Calculated properties

[r²SCAN] orthorhombic VTiLiO4 in Cmcm, #63: mass density = 3.78 g/cm³, E_compound − E_competing phases = 91 meV atom⁻¹, cohesive energy = 6.00 eV/atom
[PET-MAD, harmonic, on a structure that the potential relaxed and DFT didn't] Co2GeTe5 in P2/m: wavenumber of the lowest-lying q = 0 optical phonon computed with an ML potential (negative for an unstable mode) = 34 1/cm, MLIP highest zone-center phonon frequency without the non-analytical correction = 270 1/cm, lowest phonon frequency at cell-doubling wavevectors from a machine-learning potential (negative if imaginary) = -15 1/cm, imaginary soft-mode frequency from an ML potential (most negative value, 0 if none) = -15 1/cm, highest phonon frequency from a machine-learned interatomic potential = 270 1/cm
[r²SCAN+rVV10] monoclinic RuLaF7 in P2_1/c, #14, no spin: mass density = 5.34 g/cm³, cohesive energy = 4.91 eV/atom, electronic density of states at the Fermi level N(EF) = 0.865 per eV per atom
[r²SCAN+rVV10] beta-tellurium(VI) oxide: mass density = 6.42 g/cm³, E_compound − E_competing phases = -74 meV atom⁻¹, cohesive energy = 3.78 eV/atom; vs observed: density = 5.08 g/cm³ (288 to 298 K)